Calculations on an O-vacancy defect near the HfO2(100) (orthorhombic)/SiO2 (amorphous) interface (5.8 Å into the orthorhombic HfO2 from interface 1, total charge +1, reaction: H in the O vacancy → the vacancy + H on a nearby anion) with r²SCAN (remark: one path at one site in one model; not checked against measurements) yield an activation barrier in the forward direction of 2.95 eV.
Calculations on a lone N ad-atom directly on RuO2(110), with no layer in between with transition-state theory on RPBE with rev-vdW-DF2's prefactor (remark: the same calculation in r2SCAN+rVV10 missed its lab check on barriers; the adatom is metastable, as it's lower once it enters or rearranges the surface; the slab's magnetism may be an artefact) yield a hopping rate per path in the second easiest direction at 25 °C of 1.1e-15 s⁻¹, a hopping rate per path in the second easiest direction at 100 °C of 4e-10 s⁻¹, a hopping rate per path in the second easiest direction at 250 °C of 0.00084 s⁻¹ and a hopping rate per path in the second easiest direction at 400 °C of 2.7 s⁻¹.
With RPBE, we obtain for P substituting for Sc at the coincidence interface of Al3Sc(111) with N-terminated TiN(111) (solute coverage 1 atom per 0.87 nm², 1:4 coincidence cell, 0° rotation, TiN strained -3.4% and -3.4%) (remark: the same calculation in r2SCAN missed its lab check; an idealized interface, with no sites tried inside the TiN; the conductor would break within itself first) a Rice-Wang embrittlement energy per solute atom, signed negative for embrittlers and positive for cohesion enhancers, solute ending up on the Al3Sc fracture surface of -0.25 eV.
With r²SCAN+rVV10//rev-vdW-DF2, we obtain for CH3C(O)CHCHCHCH adsorbed on Pt(111) (remark: the same calculation in rev-vdW-DF2 missed its lab check) an energy of formation from CH4(g), H2O(g) and H2(g) of 5.70 eV.
Calculations on an O atom (bonded to 1 In, 1 Ga and 1 Zn at 1.82 to 2.08 Å) in In-Ga-Zn oxide (amorphous, 2:3:1 metal atomic ratio) (quenched sample no. 3, free of defects) with r²SCAN with semicore states (remark: such values missed their lab check; a learned potential made the glass) yield a nuclear quadrupole coupling constant C_Q of ¹⁷O of 4.50 MHz.
Calculations on a surface O atom (bonded to Si; accepting 2 H bonds from O; 0.2 Å below the adsorbate-free surface's top heavy atom) beside reacted Al(NMe2)3 (turned into C6H20AlN3 (with H2 from the slab, on O)) on SiO2(0001) (α-quartz, 9.7 geminal silanols/nm²) (surface coverage 0.70 nm⁻²) with r²SCAN ΔSCF on r²SCAN+rVV10 geometries (remark: its lab check passed, but had no case like this; other products may be lower) yield an O 1s binding energy (referenced to the vacuum level of the adsorbate-free surface, calibrated to one measured line) of 535.98 eV, a ΔBE(O 1s) vs. the substrate peak of -2.03 eV, an initial-state O 1s chemical shift referenced to the substrate signal of -1.69 eV and a final-state (screening) contribution to the O 1s binding energy shift from the substrate line of -0.34 eV.
With RPBE+D4, we obtain for W solute at the Rh(111)∥BLG coincidence-lattice interface (one solute atom per 0.81 nm², matched at 13:16 surface cells, rotated by 13.9°, graphene strained by -1.6% and -1.6%) (remark: the same calculation in r2SCAN missed its lab check; an idealized interface, with no sites tried inside the graphene; its dispersion energy is unsure; its electronic state is unsure) a Rice-Wang strengthening potency per solute atom for solute remaining on graphene after fracture (negative for an embrittler) of 9.45 eV.
Calculations on the Be_Al-Mg_Al associate in AlN (global-minimum configuration found for each charge state) with DD-r²SCAN (remark: the pair may not be bound; its two charges lie on unlike sites or axes; not checked against measurements) yield a transition level ε(-1/-2) measured from the VBM of 2.18 eV, a pressure coefficient of ε(-1/-2) − E_V of 3 meV/GPa and a pressure derivative of the (-1/-2) level depth below the conduction-band minimum of 40 meV/GPa.
Calculations on one impact of a neutral 75 eV Ar atom on Si(100)-(2×1), with one F on each dimer atom (incident along the normal, on a line that passes 1.31 Å from Si 2.5 Å below the top and 0.63 Å from Si 3.9 Å below the top, slab at 0 K, at the moment of the greatest force on the projectile) with PBEsol on r²SCAN geometries (remark: not checked against measurements; one trajectory, not a mean) yield an E_pot relative to the resting slab plus the isolated projectile of 31.64 eV.
Calculations on an O atom (bonded to 1 In, 1 Ga and 1 Zn; 3.85 Å from the defect) at interstitial H (charge -1; as a hydroxyl; nearest metals Zn at 2.4 Å, Ga at 2.4 Å, Ga at 2.6 Å, Ga at 2.8 Å and Zn at 3.1 Å) in In-Ga-Zn oxide (amorphous, 1:3:6 metal atomic ratio) with HSE06 on r²SCAN geometries (remark: such values missed their lab check; a learned potential made the glass; metals trap two of the electrons, and in HSE06 such forms are almost never as stable as charge +1) yield a nuclear quadrupole coupling constant C_Q of ¹⁷O of 4.85 MHz.
With r²SCAN, we obtain for an In atom (neighbours O at 2.09, 2.15, 2.19, 2.19 and 2.30 Å; H at 1.83 Å; nearest metal Ga at 3.00 Å; 1.83 Å from the defect) at an O vacancy holding two H (charge 0; as two H on metals; the missing O was bonded to 1 In, 1 Ga and 2 Zn; nearest metals Zn at 1.9 Å, Zn at 2.0 Å, In at 2.2 Å, Ga at 2.3 Å and Ga at 3.6 Å) in amorphous In-Ga-Zn oxide (In:Ga:Zn = 1:4:1) (remark: such values missed their lab check, which had only other elements; a learned potential made the glass; includes a lasting rearrangement of the glass) a ¹¹⁵In quadrupole coupling C_Q (eQV_zz/h) of -131 MHz and an electric-field-gradient (EFG) asymmetry η of 0.53.
With harmonic transition-state theory on r²SCAN+rVV10//rev-vdW-DF2, we obtain for the reaction Al(CH3CH(CH2)CH3)3Cl* → Al(CH3CH(CH2)CH3)3* + Cl* on Al/Cu-terminated η2-CuAl(001) (axes b < c < a) (remark: the same calculation in rev-vdW-DF2 missed its lab check on barriers) a log10 k_fwd (s⁻¹) at 200 °C of 5.3, a log10 k_fwd (s⁻¹) at 300 °C of 6.7 and a log10 k_fwd (s⁻¹) at 400 °C of 7.6.
With r²SCAN+rVV10, we obtain for BCl3 on chlorinated α-Al2O3(0001) (5.1 nm⁻² terminal Cl, 5.1 nm⁻² bridging OH) (undissociated, 0.73 molecules/nm²) an adsorbate charge state from Bader charge analysis (net charge, electron gain negative) of 0.00 e and a change in vacuum level on adsorption of -0.02 eV.
With r²SCAN, we obtain for interstitial Ag diffusion in NbB2 (P6/mmm) a μ(Ag) in the lowest-energy state of 0 μ_B, a defect relaxation volume in the ground state of 25.2 Å³, a nearest silver-boron separation in the lowest-energy state of 2.04 angstrom and a nearest silver-niobium separation in the lowest-energy state of 2.62 angstrom.
Calculations on the V_Ge-F_i associate in Ge (at the measured lattice, charge -1, spin 1, about Cs symmetry, nucleus: Ge with 4 Ge at 2.45 to 2.47 Å, 4.17 Å from the atom with the most spin, mean of 2 alike) with DD-PBE0 on HSE06 geometries (remark: the ground state is unsure; probably depends on the cell's size; the isotropic part lacks core polarization) yield a ⁷³Ge Fermi contact hyperfine interaction of -7.18 MHz and an anisotropic ⁷³Ge hyperfine coupling constant b (A∥ = a + 2b) of -0.88 MHz.
With HSE06 (partly with r²SCAN force constants) + T-matrix and Boltzmann transport, we obtain for Ge_Ga in ZnInGaO4 (R3m) (ordered host, 1×10²⁰ defects per cm³ in charge state +1, excluding free-carrier scattering) (remark: the same calculation in r2SCAN missed its lab check on dopants that give free carriers; the real, disordered material conducts heat much less well) a mode-averaged phonon scattering rate at 1.5 THz due solely to defect-induced mass disorder of 0.00091 ns⁻¹.
With PBEsol, we obtain for the band of the symmetric Ru-O stretch of O bonded to C and three Ru (mixed with the motion of the slab's own bonds; skeletal bend at Ru bonded to O and 9 Ru; one mode per cell) at the reacting site before the step OMe* → H2C=O* + H* (earlier: OMe is adsorbed alone) on Ru(0001) with no preadsorbed species (A_cell = 1.0 nm²) (remark: not checked against measurements) an IR intensity per cell with the field normal to the surface of 0.4 km/mol.
With PBEsol with a finer k-mesh on r²SCAN+rVV10 geometries, we obtain for a ferroelectric Pca2_1 Hf0.5Zr0.5O2(111) film sandwiched between Ru(0001) electrodes under short-circuit conditions (6 cation planes, ordered alloy, hcp Ru strained to fit the film, single-domain abrupt model, P vs cubic fluorite, top-interface electrode layer of Ta instead of Ru, P↑ toward the top) (remark: the same calculation in HSE06 missed its lab check; the film became distorted at an interface) an n-type Schottky barrier with polarisation pointing away from the interface of 1.49 eV, a Φ_n (P pointing toward the interface) of 1.03 eV, a hole SBH at the interface on the tail side of the polarization vector of 2.52 eV and a hole barrier height for polarization directed toward the interface of 2.99 eV.
With HSE06, we obtain for Rh_Zr in HfZrO4 (P2_1) (ordered phase of the alloy) a d_NN(Rh–O) at q = +3 of 1.93 angstrom, a magnitude of the Rh displacement from its lattice site for defect charge +3 of 0.17 angstrom, a d_NN(Rh–O) at q = +2 of 1.82 angstrom, a magnitude of the Rh displacement from its lattice site for defect charge +2 of 0.36 angstrom, a d_NN(Rh–O) at q = +1 of 1.80 angstrom and a magnitude of the Rh displacement from its lattice site for defect charge +1 of 0.33 angstrom.
Calculations on O-vacancy defect near the interface of an amorphous La2O3 film on amorphous SiO2 (1.2 Å into the amorphous SiO2 from interface 1, total charge 0, reaction: Si-Si + a free H atom → Si• + H-Si, or a bridge of H) with RPBE (remark: one path at one site in one model; may include a change elsewhere in the stack; not checked against measurements) yield an E_TS vs. neutral site + free H atom of 0.09 eV and an E_FS relative to neutral site + free H atom of -1.01 eV.
Calculations on Rh(CH2CHCH2)3* dissociation into Rh(CH2CHCH2)2* and CH2CHCH2* on Rh(111) with 7.6 preadsorbed CO per nm² (lateral cell area: 1.57 nm²) with harmonic transition-state theory on r²SCAN+rVV10//rev-vdW-DF2 (remark: the same calculation in rev-vdW-DF2 missed its lab check on clean surfaces' barriers; the path may rise further; any barrier to entering the layer is left out; only an estimate, as no saddle converged; the slab's lower magnetic state isn't used; may be too fast, as any rise to the separated fragments isn't counted) yield a log10 of the reactive sticking coefficient at 300 °C, neglecting site blocking by the layer of 0.0.
Calculations on an O atom (bonded to 1 Ga and 3 Zn; 3.20 Å from the defect) at an O vacancy (charge 0; the missing O was bonded to 3 In and 1 Zn; nearest metals Zn at 1.7 Å, In at 2.0 Å, In at 2.2 Å, In at 2.8 Å and Zn at 3.0 Å) in In-Ga-Zn oxide (amorphous, 5:1:3 metal atomic ratio) with LAK on r²SCAN geometries (remark: such values missed their lab check; a learned potential made the glass; it may ionize in a larger cell) yield a nuclear quadrupole coupling constant C_Q of ¹⁷O of -1.79 MHz.
With r²SCAN, we obtain for Y migration by the vacancy mechanism in NbN (P-6m2) (on Nb's site, paired with a vacancy of Nb) a net atomic charge of Y from Bader analysis, lowest-energy state of 1.74 e, a μ(Y) in the lowest-energy state of 0 μ_B, a defect relaxation volume in the ground state of 0.9 Å³, a nearest yttrium-nitrogen separation in the lowest-energy state of 2.27 angstrom and a nearest yttrium-niobium separation in the lowest-energy state of 2.89 angstrom.
Calculations on the fragmentation of surface-bound HfCp(N(CH3)2)3 into Hf(N(CH3)2)3 and cyclopentadienyl adsorbates on the hafnium/nitrogen-terminated (100) facet of HfN with harmonic transition-state theory on optB88-vdW//rev-vdW-DF2 (remark: the same calculation in rev-vdW-DF2 missed its lab check on barriers; a much lower path may exist; only an estimate, as no saddle converged) yield a log10 k_fwd (s⁻¹) at 200 °C of 1.9, a log10 k_fwd (s⁻¹) at 300 °C of 4.1, a log10 k_fwd (s⁻¹) at 400 °C of 5.7, a common logarithm of the rate constant of the back reaction in s⁻¹ per site, at 300 °C and unit coverages of -8.0 and a log10 of the reaction probability per gas-surface collision at 300 °C of 0.0.